{"formula": "rhombohedral SnSi₃S₆", "sg": "R3, no. 146", "xc": "DFT-HSE06", "harmonic average of the effective mass of holes over crystal directions [m_e]": 0.695}
{"formula": "MoPt4", "sg": "I4/mmm", "case": "(110) surface, 5.8 Å film", "xc": "DFT-r2SCAN", "surface energy σ [J m⁻²]": 2.41}
{"formula": "orthorhombic Y₅Ge₃", "sg": "Fmmm, no. 69", "case": "In on the Ge site (9-fold site), 1 out of 12", "xc": "r2SCAN+rVV10", "density of states N(E) averaged over approximately E_F ± 0.4 eV [states/eV per atom]": 0.861}
{"formula": "LiZnPO4", "sg": "I-4", "case": "(100) surface, 11.8 Å film", "xc": "DFT-HSE06", "calculated minimum direct band gap [eV]": 5.827}